With DFT-PBEsol, we obtain for an indium-for-tin substitution in SnSiGe2 in No. 156 (25% In) a density of states within about 0.4 eV of the Fermi level of 0.148 states/eV per atom.